Hf₃TiO₈ in P-43m, no. 215, neutral O self-interstitial (Oᵢ), 24-atom cell by r2SCAN meta-GGA -> calculated widest gap in the density of states around EF 3.574 eV, calculated HOMO-LUMO gap 3.574 eV
Na₂AcYS₄ in P2/m, no. 10, Cl substitutional on S (ClS) (next to 2 Ac, 3 Na and 1 Y), 1 in 16 by GGA-PBEsol -> calculated widest gap in the density of states around EF 2.284 eV, calculated HOMO-LUMO gap 0.000 eV
CaWO4 in I41/a, Sc substituting for Ca, 1 in 8 by r2SCAN0 -> calculated widest gap in the density of states around EF 4.811 eV, calculated HOMO-LUMO gap 0.000 eV, cell spin magnetic moment 1 μB, maximum local spin moment 0.213 μB
InNbO4 in P2/c, Cd substituting for In, 1 in 4 by HSE12 -> calculated widest gap in the density of states around EF 4.495 eV, calculated HOMO-LUMO gap 0.000 eV, cell spin magnetic moment 1 μB, maximum local spin moment 0.221 μB
Zr₃S₂Se₄ in P3m1, no. 156 by r2SCAN+D3(BJ) -> calculated widest gap in the density of states around EF 0.663 eV, calculated HOMO-LUMO gap 0.663 eV
VO₃ in C2/m, no. 12, F substitutional on O (F_O) (site 4 of 6), 1 in 24 by B1WC -> calculated widest gap in the density of states around EF 1.538 eV, calculated HOMO-LUMO gap 0.788 eV, cell spin magnetic moment 5 μB, maximum local spin moment 0.822 μB
K₂H₂MnOF₅ in P2₁/m, no. 11, S substitutional on O (SO), 1 in 4 by HSEsol (remark: not the ground state) -> calculated widest gap in the density of states around EF 3.181 eV, calculated HOMO-LUMO gap 3.181 eV, cell spin magnetic moment 16 μB, maximum local spin moment 3.443 μB
AgAuCl4, neutral Cl-on-Au antisite in a sheet, 36-atom cell by r2SCAN meta-GGA -> calculated widest gap in the density of states around EF 1.092 eV, calculated HOMO-LUMO gap 1.092 eV
B5P2As2Sb in R3m, Bi substituting for As (site 2 of 2), 1 in 6 by AM05 -> calculated widest gap in the density of states around EF 0.422 eV, calculated HOMO-LUMO gap 0.422 eV
Cs₂U₂O₇ in C2/m, no. 12, Ba substitutional on Cs (BaCs), 25% Ba by GGA-PBEsol -> calculated widest gap in the density of states around EF 1.643 eV, calculated HOMO-LUMO gap 0.000 eV
K₃HWOS₄ in Pmn2₁, no. 31, Se substitutional on S (SeS) (site 2 of 3), 1 in 16 by HSE06 hybrid DFT -> calculated widest gap in the density of states around EF 3.307 eV, calculated HOMO-LUMO gap 3.307 eV
Cs₂AgAuCl₂Br₄ in I4/mmm, no. 139, I substitutional on Cl (ICl), 1 in 8 by DD-r2SCANH -> calculated widest gap in the density of states around EF 1.703 eV, calculated HOMO-LUMO gap 1.363 eV